Simulation summary

Q: What does DFT (r2SCAN) give for Zn₂Sc₂O₅ (zinc scandium oxide) (P2₁/c)?
A: The density is 4.70 g/cm³, the energy above competing phases is 43 meV/atom and the cohesive energy is 5.63 eV/atom.

Q: What does DFT (r2SCAN) give for CrFe₂NiB₄ (chromium iron nickel boride) (Pmma)?
A: The shear modulus is 179 GPa and the Young's modulus is 439 GPa.